Computed values

ScNb3C4 (C2/m) by r²SCAN → computed E_g 0.0 eV
Cd2Sn2Sb3P (C2), temperature: 300, mass of: P, mass: 121.8 by Boltzmann equation in the hybrid HSE06, with P's mass set to 121.8 (remark: k-mesh untested) → direction-averaged lattice thermal conductivity κ_lat at room temperature from the HSE06 phonon BTE with one element's atomic mass altered 5.10 W/mK, lattice thermal conductivity along the most conductive direction at room temperature from the Boltzmann transport equation (HSE06, atomic mass of one element changed) 5.22 W/mK, phonon thermal conductivity κ_ph in the lowest-κ direction at room temperature, from the Boltzmann equation with the HSE06 hybrid functional and a modified mass for one element 4.88 W/mK, lattice thermal conductivity anisotropy ratio κ_max/κ_min at room temperature (BTE, HSE06, one element's mass changed) 1.07, average κ_L without isotope scattering at room temperature (HSE06 BTE, one element's mass modified) 5.15 W/mK, κ_lat(300 K) along the a axis from the BTE with HSE06 force constants and mass substitution on one element 5.04 W/mK
tetragonal TlBrF (P4/mbm) by r²SCAN → modulus of rigidity (G) 12 GPa, elastic modulus 31 GPa
rhombohedral CuLaO3 (R-3c), (11-20) face by r2SCAN+U → surface formation energy 1.2 J/m2
tetragonal LiKSe (P4/nmm) by HSE06 with spin-orbit coupling → minimum direct gap minus fundamental gap from HSE06 with spin-orbit coupling 0.02 eV, E_g(HSE06) − E_g(HSE06+SOC) 0.13 eV
trigonal WTi2O6 (P-31m) by r2SCAN+U → atomic volume 11 Å³/atom
orthorhombic MoK3O4 (Pmn21) by HSE06, on the structure from r2SCAN, of the electrons alone, at long wavelengths → linear birefringence 0.025, optical index n 1.598
La2Pd2Al (Immm) by r²SCAN → atomic volume 23 Å³/atom
tetragonal MnLaSi (P4/nmm) by r²SCAN → ratio of the second-largest to the largest principal plasma energy 1, solar absorptance α_s (flat surface) 51 %, T_vis (daylight, 10 nm thick film) 25 %, plasmonic quality factor −ε_1/ε_2 at 633 nm 0.00, 633 nm reflectivity 48 %, polarised reflectance contrast ΔR at 633 nm 5 points
monoclinic MoSrBa2O6 (P21/c), (001) face by r²SCAN → surface formation energy 0.8 J/m2
orthorhombic TiGeO4 (Cmmm) by HSE06 → total magnetic moment per atom 0.0 Bohr magnetons per atom
orthorhombic Lu4LiGe4 (Pnma) by r²SCAN → modulus of rigidity (G) 52 GPa, elastic modulus 129 GPa
SrSbO2Cl (Cmcm) by r2SCAN+rVV10 → heat of formation -2.4 eV atom⁻¹
trigonal ZrHgS2 (P-3m1) by rev-vdW-DF2 → heat of formation -1.2 eV atom⁻¹
monoclinic Mn3Ca2O8 (C2/m), temperature: 300, mass of: Ca, mass: 160.0 by Boltzmann equation in r2SCAN+U, with Ca's mass set to 160 (remark: without scattering by spins) → directionally averaged κ_L at room temperature from the r2SCAN+U phonon BTE with one element's mass altered 11.58 W/mK, κ_L along the highest-κ_L direction with one element's mass modified (BTE, r²SCAN+U, 300 K) 13.70 W/mK, lowest directional κ_L at room temperature (r2SCAN+U, phonon BTE, one element's mass altered) 9.71 W/mK, r²SCAN+U Boltzmann-transport phonon thermal conductivity anisotropy factor (maximum/minimum) at room temperature with one element's atomic mass altered 1.41, mean lattice thermal conductivity κ_l at room temperature with all elements monoisotopic and one assigned a different mass (Boltzmann transport, r2SCAN with a Hubbard U) 11.80 W/mK, κ_L along a at room temperature (r2SCAN+U BTE, one element's mass changed) 10.02 W/mK
Th3C2O (Immm) by linear response in PBEsol → λ 0.51